First-principles data

DFT-r2SCAN run on Cr-Co compound CrCo8 (I4/mmm) (remark: doubtful: the run may have ended in a false, metastable or unconverged electronic or spin state) finished: density of states within about 0.4 eV of the Fermi level = 0.954 states/eV per atom
DFT-HSE06 run on Zr4PtSi (zirconium platinum silicide) (P4/mcc), Ta_Zr center, 12.5% Ta finished: density of states within about 0.4 eV of the Fermi level = 0.653 states/eV per atom
DFT-HSE06 run on Mo-Cr-Pt compound MoCr4Pt (F-43m) finished: density of states within about 0.4 eV of the Fermi level = 0.749 states/eV per atom
DFT-PBEsol run on Y7Sc7Te2Se12 (P1), close pair finished: density of states within about 0.4 eV of the Fermi level = 0.554 states/eV per atom
DFT-r2SCAN run on Ag2ZnF5 (Cc), Hg substituting for Zn, 1 in 4 (remark: doubtful: the average over energy may be far from the value at the Fermi level itself, and can even change the other way) finished: density of states within about 0.4 eV of the Fermi level = 0.455 states/eV per atom
DFT-r2SCAN run on Ni3InSn5 (P6/mmm) finished: density of states within about 0.4 eV of the Fermi level = 0.565 states/eV per atom
DFT-r2SCAN run on TaMnTe2, sheet finished: density of states within about 0.4 eV of the Fermi level = 0.590 states/eV per atom, spin polarisation near the Fermi level = -1.97 %, largest spin moment on one atom = 2.056 μB
r2SCAN+D3(BJ) run on Hf2NbTe2 (hafnium niobium telluride) (I4/mmm), neutral Te_Hf center, 25-atom cell finished: density of states within about 0.4 eV of the Fermi level = 0.471 states/eV per atom
DFT (LDA) run on Cu2RhI6 (R-3) finished: density of states within about 0.4 eV of the Fermi level = 0.823 states/eV per atom
revTPSS run on W-Ru-Al compound WRu6Al5 (Cmmm) finished: density of states within about 0.4 eV of the Fermi level = 0.538 states/eV per atom
DFT (LDA) run on Zr2Hf4SeS (Amm2) finished: density of states within about 0.4 eV of the Fermi level = 0.642 states/eV per atom
r2SCAN-L run on Hf-Ta-Al compound HfTaAl4 (F-43m), neutral Al_Ta center, 24-atom cell finished: density of states within about 0.4 eV of the Fermi level = 0.455 states/eV per atom
DFT-PBEsol run on Sc6GeAs2Te3 (P-1), neutral Ge-on-Sc antisite (next to 2 As, 1 Ge and 3 Te), 36-atom cell finished: density of states within about 0.4 eV of the Fermi level = 0.348 states/eV per atom
DFT-HSE06 run on MgZr4InC2 (P-6m2), neutral Mg vacancy, 32-atom cell finished: density of states within about 0.4 eV of the Fermi level = 0.370 states/eV per atom
MVS run on CaNbBi2O8 (calcium niobium bismuth oxide) (Cmmm) finished: density of states within about 0.4 eV of the Fermi level = 0.152 states/eV per atom
optB86b-vdW run on SrAg6Zn6 (C2/m), neutral Ag interstitial, 26-atom cell finished: density of states within about 0.4 eV of the Fermi level = 0.313 states/eV per atom